Simulation summary

* InIrTi2 in P4/mmm: DFT-r2SCAN interband ε2 (0.5 eV) 22, interband ε2 (0.75 eV) 17, interband ε2 (1 eV) 27, interband ε2 (1.25 eV) 25, interband ε2 (1.5 eV) 29, interband ε2 (2 eV) 27
* Ce4Ge5Si2 in P2/m: DFT-r2SCAN nearest neighbours (Si–Si) 2.36 Å, nearest neighbours (Ge–Si) 2.47 Å, nearest neighbours (Ge–Ge) 2.60 Å, nearest neighbours (Ce–Ge) 3.06 Å